{"compound": "Co3Si", "space_group": "P63/mmc", "method": "HSE06", "theoretical band gap [eV]": 0.00, "measured": "Co3Si (phase not stated): band gap 0 eV (metallic, no gap)"}
{"compound": "Sc2TeS", "space_group": "R-3m", "method": "optB88-vdW", "energy of formation [eV/atom]": -1.66}
{"compound": "InAl3N4", "space_group": "Amm2", "system": "+1.5% biaxial strain in the (001) plane", "method": "HSE06", "theoretical band gap [eV]": 3.16}
{"compound": "PdPt5Fe2", "space_group": "I4/mmm", "method": "PBEsol", "remark": "not the ground state; without LO-TO splitting", "top optical phonon [cm-1]": 236}
{"compound": "Ge2P3N", "space_group": "P21", "method": "PBEsol", "transverse speed of sound in a polycrystal [km/s]": 3.078, "elastic Debye temperature [K]": 403.6}
{"compound": "rhombohedral Bi", "space_group": "R-3m", "system": "-1.5% uniaxial strain along [1-100]", "method": "BEEF-vdW", "density of states within about 0.2 eV of the Fermi level [states/eV per atom]": 0.113, "energy relative to the unstrained cell [meV/atom]": 1.003, "uniaxial stress, positive in tension [GPa]": -0.556}
{"compound": "Ga2AlN2As", "space_group": "P3m1", "system": "on the lattice of Ga2AlN2P", "method": "SCAN", "density of states within about 0.2 eV of the Fermi level [states/eV per atom]": 0.134}
{"compound": "LuAsS2", "space_group": "Cm", "method": "r2SCAN", "transverse speed of sound in a polycrystal [km/s]": 1.798, "elastic Debye temperature [K]": 200.6}
{"compound": "BaMgAuGa2", "space_group": "Imm2", "method": "PET-OMat-S (machine-learned potential)", "bulk modulus [GPa]": 46}
{"compound": "Gd2MnFe2", "space_group": "Immm", "system": "at 7.5 GPa", "method": "LDA+U", "net moment [μB/atom]": 2.71}
{"compound": "LiClF2", "space_group": "P63/mmc", "method": "HSE06", "theoretical band gap [eV]": 3.65}
{"compound": "Mg2HfZn3", "space_group": "P4/mmm", "method": "PET-OMAD-S (machine-learned potential)", "bulk modulus [GPa]": 70}
{"compound": "Fr2RbBiH2F4", "space_group": "I4/mmm", "method": "HSE12", "mean electron mass [m_e]": 0.77}
{"compound": "MgPb2SSe2", "space_group": "P3m1", "method": "TPSS", "theoretical smallest direct gap [eV]": 0.780}
{"compound": "CsHF", "space_group": "C2/m", "system": "-0.75% uniaxial strain along [100]", "method": "PBEsol", "volume [Å³/atom]": 22.7}
{"compound": "ScHf4Ti", "space_group": "Amm2", "method": "PBEsol+DMFT", "theoretical band gap [eV]": 0.00}